Calculated properties

Crystal	Symmetry	Functional	Result
Sr2Al intermetallic	I4/mmm, no. 139	r2SCAN	mean Bader charge (Sr) 1.07 e; mean Bader charge (Al) -2.13 e
Ca3Ir2As4 (calcium iridium arsenide)	C2/m, no. 12	r2SCAN	mean Bader charge (Ca) 1.42 e; mean Bader charge (Ir) -0.71 e; mean Bader charge (As) -0.71 e